DFT results

Formula, Space group, Functional, Result
rhombohedral LaScSb2, R-3m, r2SCAN+rVV10, average Bader volume of La 23.8 Å³; average Bader volume of Sc 12.7 Å³; average Bader volume of Sb 41.2 Å³
hexagonal Y(NH3)5(BH4)3, P63, r2SCAN+rVV10, average Bader volume of N 16.0 Å³; average Bader volume of H 7.0 Å³; average Bader volume of Y 13.7 Å³; average Bader volume of B 3.7 Å³
Tl4PbU3O12, Im-3m, r²SCAN, average Bader volume of Tl 26.3 Å³; average Bader volume of Pb 19.8 Å³; average Bader volume of U 14.2 Å³; average Bader volume of O 14.2 Å³
tetragonal Y2MgGa, P4/mmm, r²SCAN, average Bader volume of Y 19.9 Å³; average Bader volume of Mg 26.7 Å³; average Bader volume of Ga 33.2 Å³
monoclinic C10H11F4N3O6, C2, r2SCAN+rVV10, average Bader volume of C 6.4 Å³; average Bader volume of H 3.5 Å³; average Bader volume of O 16.4 Å³; average Bader volume of N 13.8 Å³; average Bader volume of F 14.3 Å³
tetragonal Y2Ni4ZnGe3, P-4m2, r²SCAN, average Bader volume of Y 14.9 Å³; average Bader volume of Ni 14.8 Å³; average Bader volume of Zn 14.1 Å³; average Bader volume of Ge 17.9 Å³
monoclinic Rb2Ag2MgBr6, C2/m, r2SCAN+rVV10, average Bader volume of Rb 29.6 Å³; average Bader volume of Ag 23.1 Å³; average Bader volume of Mg 6.0 Å³; average Bader volume of Br 38.4 Å³
monoclinic CaZnTi2O6, C2/c, r²SCAN, average Bader volume of Ca 12.3 Å³; average Bader volume of Zn 11.6 Å³; average Bader volume of Ti 7.8 Å³; average Bader volume of O 16.2 Å³
monoclinic Ac2ZnRhO6, P21/c, r²SCAN, average Bader volume of Zn 8.1 Å³; average Bader volume of Rh 10.5 Å³; average Bader volume of Ac 20.1 Å³; average Bader volume of O 11.8 Å³
tetragonal Mg4PdZn, I422, r²SCAN, average Bader volume of Mg 9.8 Å³; average Bader volume of Pd 40.8 Å³; average Bader volume of Zn 33.4 Å³
monoclinic Hf2Pd2Zn3, C2/m, r²SCAN, average Bader volume of Hf 14.9 Å³; average Bader volume of Pd 20.8 Å³; average Bader volume of Zn 14.6 Å³
monoclinic V2W4Al3C3, C2/c, r²SCAN, average Bader volume of V 9.8 Å³; average Bader volume of W 17.4 Å³; average Bader volume of Al 11.9 Å³; average Bader volume of C 9.3 Å³
hexagonal MnZn15, P-6m2, r²SCAN, average Bader volume of Mn 13.0 Å³; average Bader volume of Zn 14.1 Å³
rhombohedral La2P3, R-3m, r²SCAN, average Bader volume of La 21.8 Å³; average Bader volume of P 24.7 Å³
La2CuTe4, P21/m, r2SCAN+rVV10, average Bader volume of La 23.1 Å³; average Bader volume of Cu 15.1 Å³; average Bader volume of Te 37.4 Å³
VCo5Ga4, P4/mmm, r²SCAN, average Bader volume of V 9.5 Å³; average Bader volume of Co 12.3 Å³; average Bader volume of Ga 11.7 Å³
Ca8AgZn2, C2/m, r²SCAN, average Bader volume of Ca 20.3 Å³; average Bader volume of Ag 66.8 Å³; average Bader volume of Zn 62.0 Å³
tetragonal RbCuF5, P4/mmm, r²SCAN, average Bader volume of Rb 25.4 Å³; average Bader volume of Cu 6.3 Å³; average Bader volume of F 15.1 Å³
cubic LiGd2Ru, Fm-3m, r²SCAN, average Bader volume of Li 3.7 Å³; average Bader volume of Gd 21.9 Å³; average Bader volume of Ru 38.3 Å³
monoclinic Th4GeAsTe2, P2/m, r2SCAN+rVV10, average Bader volume of Th 25.1 Å³; average Bader volume of Ge 30.3 Å³; average Bader volume of As 29.9 Å³; average Bader volume of Te 37.8 Å³
orthorhombic CaMnO3, Cmcm, r2SCAN+U, average Bader volume of Ca 10.5 Å³; average Bader volume of Mn 6.8 Å³; average Bader volume of O 11.4 Å³
orthorhombic Ba2AgZrS5, Cmc21, r2SCAN+rVV10, average Bader volume of Ag 20.6 Å³; average Bader volume of Ba 25.3 Å³; average Bader volume of Zr 12.9 Å³; average Bader volume of S 28.1 Å³
monoclinic Rb(NH3)2Br, C2/c, r2SCAN+rVV10, average Bader volume of Rb 28.1 Å³; average Bader volume of N 19.6 Å³; average Bader volume of H 4.1 Å³; average Bader volume of Br 40.0 Å³
rhombohedral Rb2NiRh3F12, R-3m, r2SCAN+U, average Bader volume of Rb 30.0 Å³; average Bader volume of Ni 8.6 Å³; average Bader volume of Rh 12.9 Å³; average Bader volume of F 14.3 Å³
Ti7GaN2, Fm-3m, r²SCAN, average Bader volume of Ti 13.2 Å³; average Bader volume of Ga 24.7 Å³; average Bader volume of N 11.7 Å³
trigonal BaAu2Zn2In, P-3m1, r²SCAN, average Bader volume of Ba 28.4 Å³; average Bader volume of Au 28.2 Å³; average Bader volume of Zn 17.2 Å³; average Bader volume of In 19.0 Å³
rhombohedral CuNi3Pd2Te8, R3m, r²SCAN, average Bader volume of Cu 17.2 Å³; average Bader volume of Ni 12.5 Å³; average Bader volume of Pd 21.0 Å³; average Bader volume of Te 28.9 Å³
HgZnTe2, Pmn21, r2SCAN+rVV10, average Bader volume of Hg 29.1 Å³; average Bader volume of Zn 17.2 Å³; average Bader volume of Te 39.2 Å³
tetragonal Ti3Cu2Ga, P4/mmm, r²SCAN, average Bader volume of Ti 11.4 Å³; average Bader volume of Cu 17.3 Å³; average Bader volume of Ga 19.3 Å³
Li2Cr2SnO6, Cmce, r2SCAN+U, average Bader volume of Li 3.3 Å³; average Bader volume of Cr 7.7 Å³; average Bader volume of Sn 10.2 Å³; average Bader volume of O 14.3 Å³
monoclinic La3GaSb, P21/m, r2SCAN+rVV10, average Bader volume of La 29.9 Å³; average Bader volume of Ga 28.4 Å³; average Bader volume of Sb 41.2 Å³
monoclinic W2Pd3Pt4, C2/m, r²SCAN, average Bader volume of W 13.1 Å³; average Bader volume of Pd 14.2 Å³; average Bader volume of Pt 16.6 Å³